Formula & Symmetry & Case & Theory & Remark & Electronic density of states near the Fermi level (within about 0.4 eV) [states/eV per atom] \\
\hline
InLa6Mg & Cm & neutral V(La) defect (site 4 of 6), 24 atoms per supercell & DFT-PBE & - & 1.411 \\
hcp Ru & P63/mmc & neutral Ru vacancy, 36-atom cell & DFT-PBEsol & - & 0.831 \\
ZrCo6Ge6 & P-31m & - & DFT-PBE & - & 0.752 \\
ZrN & P63/mmc & neutral V(N) defect, 36 atoms per supercell & DFT-PBE & - & 0.286 \\
TaSi4C5 & R3m & neutral V(C) defect (site 2 of 5), 40 atoms per supercell & GFN1-xTB (tight binding) & - & 0.210 \\
Ga2PdLi & Fm-3m & neutral V(Li) defect, 32 atoms per supercell & DFT-PBEsol & - & 0.242 \\
Cu & Fm-3m & - & PW91 & - & 0.271 \\
Nb2AsP & Imm2 & under +2% of biaxial strain in the (001) plane ({001} on the underlying tetragonal axes) & DFT-r2SCAN & - & 0.255 \\
Zr3O & P6322 & neutral O(i) defect, 24 atoms per supercell & DFT-r2SCAN & - & 0.536 \\
Hf2CN & C2/m & neutral V(Hf) defect (site 2 of 3), 24 atoms per supercell & DFT-PBE & - & 0.299 \\
In3B2AlSb6 & P2 & Sn(Sb) defect (next to 1 B), on 1 of 12 sublattice sites & DFT-PBEsol & - & 0.180 \\
GaW4S8 & F-43m & - & DFT-PBEsol & doubtful & 0.371 \\
A15 GaNb3 & - & - & DFT-r2SCAN & - & 1.183 \\
hexagonal close-packed Ir & - & neutral V(Ir) defect, 36 atoms per supercell & DFT-r2SCAN & - & 1.167 \\
AgAl3 & Pm-3m & - & optB88-vdW & - & 0.372 \\
Hg6ScZr & P-6m2 & - & DFT (LDA) & - & 0.548 \\
Ti2GeSi3 & C2 & - & DFT-r2SCAN & - & 0.331 \\
ZrHf4N5 & I4/mmm & - & DFT (LDA) & - & 0.297 \\
MoNbO4 & P1 & - & PBE+D3(BJ) & doubtful & 0.318 \\
Hf4TiS2Se8 & P3m1 & - & r²SCAN+D3(BJ)-ATM & - & 0.084 \\
Ga4N3As & Amm2 & - & DFT-PBE & - & 0.076 \\
delta-AuSn & P63/mmc & neutral Sn vacancy, 32-atom cell & optB88-vdW & - & 0.386 \\
Ni2GaAl & Fm-3m & Pb substituting for Al, 1 in 8 & DFT-r2SCAN & - & 0.444 \\
Ag5Au & P-3m1 & - & DFT-PBEsol & doubtful & 0.254 \\